At the DFT-PBEsol level, TiSe2O6 (P21/c) shows an onset of strong absorption (10 per μm) of 2.911 eV, a reflectance at 589 nm of 18.39 %, a refractive index at 589 nm of 2.502, an extinction coefficient at 589 nm of 0.000, a refractive index at 193 nm of 1.845 and an extinction coefficient at 193 nm of 1.232.

According to TM, a (10-10)-oriented Au surface (11.1 Å thick) (remark: doubtful) has a density of states within about 0.2 eV of the Fermi level of 0.286 states/eV per atom.

At the DFT (r2SCAN) level, TiTaNi2AlSi3 (Pmm2) shows a volume of 13.4 Å³ per atom.

At the DD-r2SCANH level, Ba-site Rb (5-fold site) in Ba3WO6 (barium tungsten oxide) (C2/m) (1 of 12 replaced) shows a net spin moment of the cell of 1 μB and a largest spin moment on one atom of 0.281 μB.

According to r2SCAN+SOC, P-site Te in Ta4CoP (tantalum cobalt phosphide) (I422) (1 of 4 replaced) has a substitution energy of 3.62 eV.

According to DFT-PBEsol, B82-Zr2Al (P63/mmc) has a volume of 20.0 Å³ per atom.

At the r2SCAN-L level, the (311) surface of fluorite-type PtSn2 (Fm-3m) (3.9 Å film) (remark: doubtful: it includes the strain energy of another functional's geometry) shows a surface energy of 0.77 J/m².

At the hybrid DFT (HSE06) level, the (11-20) surface of Sc-Zr-Zn compound Sc2Zr3Zn2 (R3m) (7.2 Å thick) shows a work function of 3.87 eV.

According to DFT (r2SCAN), Zr5C4N (Immm) has a lattice constant a of 3.317 Å, a lattice constant b of 4.682 Å and a lattice constant c of 16.59 Å.

At the DFT (r2SCAN) level, P substituting for Ge (site 5 of 5) in Ge5Si3C6 (Cm) (1 in 20) shows a density of states within about 0.4 eV of the Fermi level of 0.148 states/eV per atom.

At the HSE12s+SOC level, a (100)-oriented Ca2MgAsSb surface (Cmc21) (6.6 Å thick) shows a calculated smallest direct gap of 0.685 eV.

According to DFT-PBEsol, the (10-10) surface of HfRhGe (hafnium rhodium germanide) (P-62m) (5.7 Å thick) has a density of states within about 0.2 eV of the Fermi level of 0.714 states/eV per atom.